{"compound": "Ta3Co3GaSiAs", "space_group": "C222, No. 21", "method": "DD-r²SCANH with spin-orbit coupling", "excess of the least direct gap over the band gap by DD-r2SCANH [eV]": 0.03}
{"compound": "Ca23PtSb8(BO3)8", "space_group": "P-6m2, No. 187", "system": "(10-13) face", "method": "r²SCAN", "remark": "may be polar", "surface energy [J/m2]": 0.82}
{"compound": "Mg2V2O7", "space_group": "P-3, No. 147", "system": "(0001) face", "method": "HSE06, as a correction to r²SCAN+rVV10", "remark": "a learned potential puts a cut that couldn't be used 0.22 J/m² lower", "ionisation energy by HSE06 [eV]": 10.39, "electron affinity by HSE06 at the most stable face [eV]": 6.83}
{"compound": "KMnO4", "space_group": "Pnma, No. 62", "method": "r²SCAN+U", "density [g/cm³]": 2.79, "energy above competing phases [meV/atom]": 106, "experiment": "density 2.7 g/cm³ (orthorhombic, 298 K)"}
{"compound": "Nb5C4N", "space_group": "I4/m, No. 87", "system": "interstitial H (H_i)", "method": "r²SCAN", "binding energy of one added H atom [eV]": -1.77, "volume that one added H atom takes up [Å³]": 6.9, "change of the cell's net moment with one H atom added [μB]": 0.00}
{"compound": "Cu3AsS4", "space_group": "Pmn21", "method": "r²SCAN", "formation energy [eV/atom]": -0.29, "experiment": "formation enthalpy -179 kJ/mol, or -0.2319 eV/atom (enargite, 298.15 K)"}
{"compound": "(N2O)(CF4)2(PF5)5", "space_group": "R3m", "method": "r²SCAN+rVV10", "shear modulus [GPa]": 5, "Young's modulus [GPa]": 14}
{"compound": "SrSnTe2", "space_group": "Pm, No. 6", "system": "temperature: 300, doping: 20", "method": "r²SCAN with spin-orbit coupling", "conductivity mass with 10²⁰ electrons per cm³ at 300 K [mₑ]": 0.29, "peak power factor with electrons at 300 K for 10 fs [μW/(cm K²)]": 2.2, "peak power factor with electrons at 300 K for 10 fs along the best axis [μW/(cm K²)]": 3.5, "conductivity mass with 10²⁰ holes per cm³ at 300 K [mₑ]": 0.31, "peak power factor with holes at 300 K for 10 fs [μW/(cm K²)]": 7.3, "peak power factor with holes at 300 K for 10 fs along the best axis [μW/(cm K²)]": 12.8}
{"compound": "Tl6W2TeO18", "space_group": "P42/mnm, No. 136", "method": "r²SCAN+rVV10", "remark": "no self-trapped carrier was found", "electron self-trapping energy [eV]": 0.00}
{"compound": "Rb2ZnBeFeTe4", "space_group": "C2/c, No. 15", "method": "r²SCAN+rVV10", "volume [Å³/atom]": 30.4}
{"compound": "PaPt5Al", "space_group": "P4/mmm, No. 123", "method": "r²SCAN", "bulk modulus [GPa]": 203}
{"compound": "Cu3Au-type HfPt3", "system": "(111) face", "method": "RPBE", "adsorption energy of C by RPBE [eV]": 3.11}
{"compound": "CoAu7Bi4Sb12", "space_group": "R-3", "system": "(02-21) surface, no spin", "method": "r²SCAN", "surface energy [J/m2]": 0.53}
{"compound": "Hf3AsN3", "space_group": "R3m", "method": "r²SCAN", "shear modulus [GPa]": 75, "Young's modulus [GPa]": 198}
{"compound": "KAlTe2", "space_group": "C2/c, No. 15", "method": "HSE", "calculated least direct gap [eV]": 2.84, "calculated band gap with spin-orbit coupling [eV]": 2.77}
{"compound": "DyFeSi", "space_group": "P4/nmm, No. 129", "system": "face: (0 0 1)", "method": "a learned potential, on slabs that it relaxed and DFT didn't", "mean surface energy of the equilibrium shape, from slabs that a learned potential relaxed and DFT didn't [J/m²]": 1.44, "share of the equilibrium shape on its main form of face, from slabs that a learned potential relaxed and DFT didn't [%]": 45, "flatness of the equilibrium shape, from slabs that a learned potential relaxed and DFT didn't": 1.86, "elongation of the equilibrium shape, from slabs that a learned potential relaxed and DFT didn't": 1, "sphericity of the equilibrium shape, from slabs that a learned potential relaxed and DFT didn't": 0.86, "share of the equilibrium shape on {001}, from slabs that a learned potential relaxed and DFT didn't [%]": 45}